DFT results

When PbSi4C2Ge3 (space group R3m) is calculated with rev-vdW-DF2, the lattice constant a is 3.307 Å, the lattice constant c is 55.60 Å, the density is 5.311 g/cm³, the mean distance to the nearest neighbour is 2.168 Å, the shortest distance from Pb to its first shell of neighbours is 2.558 Å and the longest distance from Pb to its first shell of neighbours is 2.558 Å.
We ran DFT (PBEsol) on CoIrMn₂ (space group C2/m) (+1% isotropic strain within the (001) plane) (remark: not the ground state) and found that its lattice constant a is 8.393 Å, its lattice constant b is 2.586 Å, its lattice constant c is 4.286 Å, its density is 13.12 g/cm³, its mean distance to the nearest neighbour is 2.437 Å and its shortest distance from Mn to its first shell of neighbours is 2.376 Å.
We ran DFT-LDA on Al₃AuCo (space group P3m1) and found that its lattice constant a is 4.092 Å, its lattice constant c is 5.076 Å, its density is 7.600 g/cm³, its mean distance to the nearest neighbour is 2.446 Å, its shortest distance from Au to its first shell of neighbours is 2.515 Å and its longest distance from Au to its first shell of neighbours is 2.846 Å.
When Mn3SnO (space group P-4m2) is calculated with DFT (PBE), the lattice constant a is 4.036 Å, the lattice constant c is 4.479 Å, the density is 6.819 g/cm³ and the mean distance to the nearest neighbour is 2.230 Å.
We ran DFT (PBEsol) on Ag₂GeMgTe₄ (space group I-4) (-0.8% isotropic strain within the (001) plane) and found that its lattice constant a is 6.251 Å, its lattice constant c is 12.59 Å, its density is 5.557 g/cm³, its mean distance to the nearest neighbour is 2.666 Å, its shortest distance from Ge to its first shell of neighbours is 2.618 Å and its longest distance from Ge to its first shell of neighbours is 2.618 Å.
We ran rev-vdW-DF2 on Sn2SeTe (space group Amm2) and found that its lattice constant a is 4.444 Å, its lattice constant b is 4.394 Å, its lattice constant c is 12.09 Å, its density is 6.247 g/cm³, its mean distance to the nearest neighbour is 2.838 Å and its shortest distance from Te to its first shell of neighbours is 2.951 Å.
We ran DFT (PBEsol) on NbO₈TiV₂ (space group Pm) and found that its lattice constant a is 6.079 Å, its lattice constant b is 3.871 Å, its lattice constant c is 8.565 Å, its density is 3.054 g/cm³, its mean distance to the nearest neighbour is 1.838 Å and its β of the conventional cell is 90.02 °.
We ran DFT (PBE) on HgMnSTe (space group P4/mmm) (under an applied pressure of 1.5 GPa) and found that its lattice constant a is 4.012 Å, its lattice constant c is 5.801 Å, its density is 7.383 g/cm³ and its mean distance to the nearest neighbour is 2.837 Å.
When ScNbC2 (space group R-3m) (+1% biaxial strain in the (0001) plane) is calculated with DFT (PBEsol), the lattice constant a is 3.207 Å, the lattice constant c is 15.68 Å, the density is 5.772 g/cm³, the mean distance to the nearest neighbour is 2.246 Å, the shortest distance from C to its first shell of neighbours is 2.225 Å and the longest distance from C to its first shell of neighbours is 2.309 Å.
We ran PBE+D3(BJ) on F₂GeN₂Si (space group Cmmm) and found that its lattice constant a is 5.856 Å, its lattice constant b is 7.399 Å, its lattice constant c is 2.834 Å, its density is 4.510 g/cm³ and its mean distance to the nearest neighbour is 1.875 Å.
When LuN₃Sc₂ (space group Immm) (+2.4% uniaxial strain parallel to [001]) is calculated with DFT (PBE), the lattice constant a is 3.244 Å, the lattice constant b is 4.590 Å, the lattice constant c is 10.00 Å, the density is 6.844 g/cm³, the mean distance to the nearest neighbour is 2.282 Å and the shortest distance from N to its first shell of neighbours is 2.276 Å.
When Mo2NbCN2 (space group Pm) (-1.2% biaxial strain in the (001) plane) is calculated with DFT (PBEsol), the lattice constant a is 4.997 Å, the lattice constant b is 2.819 Å, the lattice constant c is 5.216 Å, the density is 8.345 g/cm³, the mean distance to the nearest neighbour is 2.026 Å and the shortest distance from N to its first shell of neighbours is 1.976 Å.